{"compound": "CuMnIn2Te4", "space_group": "No. 121", "method": "r2SCAN+rVV10", "net magnetization [μB per atom]": 0.53}
{"compound": "Co7Ir", "space_group": "No. 225", "method": "r2SCAN", "real dielectric function ε1(633 nm)": -8.8, "imaginary permittivity ε″ at 633 nm": 25}
{"compound": "TlThTe2Br", "space_group": "P21/m", "method": "HSE06", "theoretical Eg [eV]": 1.90}
{"compound": "Ca6MoO8", "space_group": "I4/mmm", "method": "HSE06", "theoretical Eg [eV]": 1.81}
{"compound": "LaSc(AsO4)2", "space_group": "No. 164", "method": "r2SCAN", "C11 [GPa]": 182, "C12 [GPa]": 101, "C13 [GPa]": 60.1, "C33 [GPa]": 167, "C44 [GPa]": 40.4, "C14 [GPa]": 19.3}
{"compound": "TlCuMnCl5", "space_group": "C2/c", "method": "r2SCAN+U+rVV10 shifted to the HSE06 gap", "refractive index at 589 nm in a direction 50° from the a axis": 0.85, "index of refraction at 589 nm for light polarized 30° from the c-axis": 1.60, "n (E ∥ b, λ = 589 nm)": 1.90}
{"compound": "Co5(P2O7)4", "space_group": "No. 2", "method": "r2SCAN+U", "mean Bader charge on cobalt atoms [e]": 1.77, "mean Bader charge on phosphorus atoms [e]": 3.88, "mean Bader charge on oxygen atoms [e]": -1.42}
{"compound": "LaCr2P2", "space_group": "I4/mmm", "method": "r2SCAN", "ΔEf [eV atom⁻¹]": -0.95}
{"compound": "Zr2PdZn", "space_group": "No. 123", "method": "r2SCAN", "shortest Zr–Zn bond length [angstrom]": 2.88, "shortest Zr–Pd bond length [angstrom]": 2.89}
{"compound": "CaC12", "space_group": "No. 191", "method": "r2SCAN+rVV10", "number of electrons in occupied 2p states per C atom": 2.9, "occupied C 2p band centre relative to EF [eV]": -7.82}
{"compound": "Dy", "space_group": "No. 166", "method": "r2SCAN", "ρλ product along the least favorable axis [×10⁻¹⁶ Ω m²]": 48.8}
{"compound": "Ba6S2I3Br", "space_group": "C2/m", "method": "r2SCAN+rVV10", "ρλ product along the least favorable axis [×10⁻¹⁶ Ω m²]": 37.9}
{"compound": "Sc3FeGa3", "space_group": "No. 12", "method": "r2SCAN", "volume [Å³/atom]": 18.6}
{"compound": "Ca2YNbO6", "space_group": "No. 14", "method": "r2SCAN", "Vzz at the Nb nucleus [×10²¹ V/m²]": -2.64, "EFG asymmetry (Nb)": 0.90, "Nb NQCC (absolute value) [MHz]": 20.4, "highest nuclear quadrupole resonance frequency of niobium [MHz]": 3.17}
{"compound": "CsK2CrF6", "space_group": "No. 14", "method": "r2SCAN+U", "conduction-band effective mass [m_0]": 21.00}
{"compound": "Nb2VSi2", "space_group": "No. 127", "method": "r2SCAN", "volume-specific absorption cross-section σ_abs/V of a small sphere in H₂O (400–700 nm) [μm²/μm³]": 13, "volume-specific absorption cross-section σ_abs/V of a small sphere in H₂O (700–1350 nm) [μm²/μm³]": 4.4}